Hf4BN3 (Pm-3m, #221) | r²SCAN | Hf 5d electron count per atom (filled states): 2.5 | Hf 5d-band center vs. E_F (occupied states): -4.28 eV | B 2p electron count per atom (filled states): 2.6 | B 2p-band center vs. E_F (occupied states): -2.98 eV | N 2p electron count per atom (filled states): 4.1 | N 2p-band center vs. E_F (occupied states): -5.37 eV
C6H2Cl4 (P21/c) | r2SCAN+rVV10 | C 2p electron count per atom (filled states): 2.9 | H 1s electron count per atom (filled states): 0.7 | band center ε_1s − E_VBM of occupied H states: -5.68 eV | Cl 3p electron count per atom (filled states): 5.1 | band center ε_3p − E_VBM of occupied Cl states: -3.10 eV
LaAm5N6 (C2/m, #12) | r²SCAN | Am 5f electron count per atom (filled states): 6.3 | Am 5f-band center vs. E_F (occupied states): -0.74 eV | N 2p electron count per atom (filled states): 3.8 | N 2p-band center vs. E_F (occupied states): -2.58 eV
LaIn3Bi2 (C2/c, #15) | r2SCAN+rVV10 | In 5p electron count per atom (filled states): 1.7 | Bi 6s electron count per atom (filled states): 1.7 | Bi 6s-band center vs. E_F (occupied states): -10.84 eV | Bi 6p electron count per atom (filled states): 3.2 | Bi 6p-band center vs. E_F (occupied states): -2.77 eV
MnNbTe5 (Cmcm, #63) | r2SCAN+rVV10 | Te 5p electron count per atom (filled states): 4.2 | Te 5p-band center vs. E_F (occupied states): -3.02 eV
CsRuH2Cl8 (C2/m, #12) | r2SCAN+rVV10 | Cl 3p electron count per atom (filled states): 5.3 | band center ε_3p − E_VBM of occupied Cl states: -1.85 eV
BaPd2InGa (P4/nmm) | r²SCAN | In 5p electron count per atom (filled states): 2.1 | In 5p-band center vs. E_F (occupied states): -2.79 eV | Ga 4s electron count per atom (filled states): 1.4 | Ga 4s-band center vs. E_F (occupied states): -6.34 eV | Ga 4p electron count per atom (filled states): 2.2 | Ga 4p-band center vs. E_F (occupied states): -2.47 eV
C7H4N4O3Zn (P2_1/c, #14) | r2SCAN+rVV10 | Zn 3d electron count per atom (filled states): 9.9 | band center ε_3d − E_VBM of occupied Zn states: -4.98 eV | C 2p electron count per atom (filled states): 2.3 | band center ε_2p − E_VBM of occupied C states: -5.96 eV | O 2p electron count per atom (filled states): 4.8 | band center ε_2p − E_VBM of occupied O states: -3.65 eV
BaZnOTe (Cmcm, #63) | r2SCAN+rVV10 | Te 5s electron count per atom (filled states): 1.9 | band center ε_5s − E_VBM of occupied Te states: -10.72 eV | Te 5p electron count per atom (filled states): 5.1 | band center ε_5p − E_VBM of occupied Te states: -2.05 eV
PtAuZn6 (C2/m, #12) | r²SCAN | Pt 5d electron count per atom (filled states): 9.4 | Pt 5d-band center vs. E_F (occupied states): -3.35 eV | Au 5d electron count per atom (filled states): 9.8 | Au 5d-band center vs. E_F (occupied states): -5.26 eV | Zn 3d electron count per atom (filled states): 10 | Zn 3d-band center vs. E_F (occupied states): -7.71 eV
TiV4S8 (P6_3/mmc, #194) | r²SCAN | Ti 3d electron count per atom (filled states): 2.7 | Ti 3d-band center vs. E_F (occupied states): -3.31 eV | V 3d electron count per atom (filled states): 3.9 | V 3d-band center vs. E_F (occupied states): -2.46 eV | S 3p electron count per atom (filled states): 4.5 | S 3p-band center vs. E_F (occupied states): -4.02 eV
CaNiGa5 (P4/mmm, #123) | r²SCAN | Ni 3d electron count per atom (filled states): 8.8 | Ni 3d-band center vs. E_F (occupied states): -2.48 eV | Ga 4s electron count per atom (filled states): 1.2 | Ga 4s-band center vs. E_F (occupied states): -6.27 eV | Ga 4p electron count per atom (filled states): 2.1 | Ga 4p-band center vs. E_F (occupied states): -3.49 eV